| compound | space group | case | method | remark | result |
|---|---|---|---|---|---|
| Al3InP4 | P-43m | vanadium incorporated on the In sublattice, ordered alloy | r²SCAN | - | Bader charge of the V atom (defect charge +1) 1.38 e; Bader charge of the V atom (defect charge 0) 1.32 e; Bader charge of the V atom (defect charge -1) 1.19 e |
| HfO2 | Pca21 | Si on Hf's site next to Ti on Hf's site, charge +1, spin 1/2, about C1 symmetry, nucleus: Hf with 7 O at 2.00 to 2.47 Å, 2.47 Å from the atom with the most spin | r2SCAN on HSE06 geometries | a lower, rearranged state exists; the electron may be partly the host's own | net spin on the atom (in its Voronoi cell) -0.005 electrons |
| WSi2 | I4/mmm | He trapped at a vacancy of Si, He next to 9 Si and 5 W | r²SCAN | not checked against measurements | binding energy of interstitial He to the vacancy (positive if they attract, without zero-point energy) 3.83 eV; binding energy of interstitial He to the vacancy (positive if they attract, with zero-point energy) 3.87 eV |
| the reaction CHCCCHCO* → CHCCCHC* + O* on Ir(100) | - | - | rev-vdW-DF2 | this method missed its lab check | activation barrier from the adsorbed reactant 0.95 eV |
| inward hopping of O at the W (110) facet | - | initial state: most stable surface site, final state: most stable subsurface site down to 2.15 Å, moving atom: the most weakly adsorbed of 6 O per cell (10.5 nm⁻²), others remain adsorbed | rev-vdW-DF2 + harmonic transition-state theory | not checked against measurements; rough, as the saddle is mainly a motion of other atoms; the saddle leads to a state with another adatom moved | log10 of the rate constant in s⁻¹ (200 °C) -27.4; log10 of the rate constant in s⁻¹ (300 °C) -20.4; log10 of the rate constant in s⁻¹ (400 °C) -15.4 |
| Mo3Si | Pm-3n | interstitial S, favoured position for S, neighbours 1 Si and 4 Mo, strong Si relaxation off the ideal lattice, S supplied by S2 gas | r²SCAN | not checked against measurements | solution energy (without zero-point energy) 5.06 eV; solution energy (with zero-point energy) 5.11 eV |
| zinc blende InP | F-43m | antisite In on the P sublattice, total spin moment of 1 μB in the -1 charge state and 0 μB in the -2 charge state | DD-r2SCAN | such values missed their lab check | relaxation energy (charge -1, from the geometry of charge -2) 0.23 eV; Huang Rhys factor (charge -1, from the geometry of charge -2) 16; effective phonon energy (charge -1, along the -1/-2 configuration coordinate) 13 meV; relaxation energy (charge -2, from the geometry of charge -1) 0.25 eV; Huang Rhys factor (charge -2, from the geometry of charge -1) 16; effective phonon energy (charge -2, along the -1/-2 configuration coordinate) 14 meV |
| TiSi | Pnma | vacancy-assisted Y migration, replacing titanium, paired with a titanium vacancy, with b < c < a | PBEsol on r2SCAN geometries | not checked against measurements; activation energies built on it missed their lab check | migration barrier (along [010]) 3.35 eV; upper bound on the migration barrier (in all three dimensions) 3.85 eV; top of the highest hop in which the guest moves (above the lowest guest-vacancy pair) 2.95 eV |
| MoAl5 | R-3c | pair made of an Al vacancy and interstitial N, aluminum vacancy on the 18e site | GGA-PBEsol | not checked against measurements; probably only metastable against splitting into two defects | formation energy relative to that of N's most stable site (extreme Al-rich limit, where a native defect costs no energy) 1.50 eV; formation energy relative to that of N's most stable site (extreme Mo-rich limit, where a native defect costs no energy) 0.98 eV; formation energy relative to that of N's most stable site (chemical potentials midway between their two extremes) 1.24 eV |
| the aqueous cleavage of the Sc-O bond of Sc(OH)F(H2O)-OSc(OH)2(H2O) (a cluster model of Sc2O3) by HF2⁻ | - | 3 further explicit waters, etchant at 1 mol/L, a path on which the metal first binds the new group | ωB97M-V/SMD//B3LYP-D4 | this method missed its lab check; the change with temperature is unreliable; the metal has fewer neighbors than in many solids, so may react far more easily than its film; the metal may hold too few waters; ωB97M-V's barriers on metals are below measured ones; forms with a further bridge, which can be much lower, were left out | log10 of the Eyring rate per bond in s⁻¹ (80 °C, 1 mol/L of etchant) 5.0 |
| O vacancy near the interface of HfO2/SiO2 on Si(001) (model 2) | - | 3.7 Å into the amorphous HfO2 from interface 3, the second interface of SiO2 with HfO2, at a site bonded to 3 Hf, Fermi level at the VBM of Si, against O2 molecules | HSE | one site in one model; not checked against measurements | formation energy (charge +1) 4.89 eV; formation energy (charge 0) 6.01 eV |
| amorphous In-Zn oxide (In:Zn = 1:5) | - | H atom (of a hydroxyl; nearest O at 0.997 and 1.69 Å; its O has Zn at 2.01 Å (which has 4 O), Zn at 2.10 Å (4 O), In at 2.15 Å (5 O)) at interstitial H (charge +1; as a hydroxyl; nearest metals Zn at 2.4 Å, Zn at 2.4 Å, Zn at 2.5 Å, Zn at 2.6 Å and Zn at 2.7 Å) | HSE06 on r2SCAN geometries | such values missed their lab check, which had only other elements; a learned potential made the glass; includes a lasting rearrangement of the glass | quadrupole coupling C_Q of ²H 0.202 MHz; field-gradient asymmetry η 0.03 |
| S diffusion along the coincidence interface of Ir(111) with N-terminated WC-type TaN(0001) | - | matched at 16:13 surface cells, rotated by 13.9°, TaN strained by 2.7% and 2.7% | GGA-PBEsol | the same calculation in r2SCAN missed its lab check; an idealized interface | migration barrier of the pair of substitutional S and a vacancy on Ir sites (along [-101]) 2.62 eV; migration barrier of the pair of substitutional S and a vacancy on Ir sites (along [1-21]) 2.62 eV; migration barrier of the S interstitial or interstitialcy (along [-101]) 1.90 eV; migration barrier of the S interstitial or interstitialcy (along [1-21]) 1.90 eV |
| Rh(111) (clean surface) | - | O atom (bonded to C and Ti, and to Rh of the surface; one of 3 alike) of intact adsorbed Ti(OMe)4, θ = 1.01 nm⁻² | PBEsol ΔSCF on r2SCAN+rVV10 geometries | not checked against measurements | core-level O 1s binding-energy shift (relative to O bonded to C and Ti in gaseous Ti(OMe)4, after adding the adsorbate-free surface's work function) -0.77 eV |
| TaN | P-62m | Zr incorporated on the Ta sublattice, lowest-energy inequivalent site, rich limits bounded by the elemental phases or spontaneous vacancy formation, competing compounds not considered | RPBE on r2SCAN geometries | not checked against measurements; may not be converged with the cell's size | solution energy (Ta-rich, Zr from bulk Zr) -1.40 eV; solution energy (N-rich, Zr from bulk Zr) -3.37 eV |
| aqueous redox pair [Cu(C10H8N2)(H2O)4]²⁺ / [Cu(C10H8N2)(H2O)2]⁺ + 2 H2O | - | ligand, in any protonation state: 2,2′-bipyridine | PBE0-D3(BJ)/SMD//B3LYP-D4 with no outer waters and a literature proton hydration energy | the same calculation in ωB97M-V/SMD missed its lab check; the method's mean absolute error on like measurements is 0.38 V | standard reduction potential vs SHE 0.24 V |